{"formula": "BeCu₂SiTe₄", "sg": "#121", "xc": "r²SCAN+rVV10", "V/N [Å³ per atom]": 24.8}